DFT results

Crystal, Symmetry, System, Theory, Remark, Result
Ba2TiSnO6, #25, -, rigid-ion Morse (force field), doubtful, volume 13 Å³ per atom
Sr2RhO4, I4/mmm, at 6 GPa, GGA-PBE, -, density of states within about 0.2 eV of the Fermi level 0.429 states/eV per atom; spin polarisation near the Fermi level -39.29 %; largest spin moment on one atom 0.634 μB
TaNbMo2, #10, -, PET-MAD-S 1.6 (machine-learned potential), -, formation energy -0.1 eV per atom
Y2Sc5InN8, P4/mmm, -, GGA-PBEsol, -, bulk modulus 194 GPa
rock-salt LaAs, Fm-3m, -2% biaxial strain in the (001) plane, r²SCAN, -, "energy relative to the unstrained cell 14.19 meV/atom; mean in-plane stress, positive in tension -3.986 GPa"
Sr2HfRuO6, #12, +1.5% biaxial strain in the (001) plane, r²SCAN, -, lattice constant a 9.944 Å; lattice constant b 5.738 Å; lattice constant c 5.667 Å; density 7.008 g/cm³; mean distance to the nearest neighbour 2.118 Å; shortest distance from Sr to its first shell of neighbours 2.577 Å
LiMg2O4, #74, -, r²SCAN, doubtful, density of states within about 0.4 eV of the Fermi level 0.136 states/eV per atom
orthorhombic ZnSiN2, -, -, GGA-PBE, -, calculated smallest direct gap 3.472 eV
MgZn2O3, #186, +1.6% uniaxial strain along [1-100], GGA-PBEsol, -, mean transverse strain -0.588 %
CdAgCu, #74, -2% biaxial strain in the (010) plane, GGA-PBEsol, -, longest distance from Cd to its first shell of neighbours 3.284 Å; strain normal to the (010) plane 2.520 %
GeSi13, #8, -, Tersoff (force field), -, shear modulus (Hill average) 52.40 GPa; Young's modulus (Hill average) 133.0 GPa; Poisson's ratio (Hill average) 0.269; Vickers hardness (empirical estimate) 7.912 GPa; longitudinal speed of sound in a polycrystal 8.036 km/s; transverse speed of sound in a polycrystal 4.516 km/s
MgCdZn2S4, #156, -, r2SCAN+D3(BJ), -, calculated smallest direct gap 2.089 eV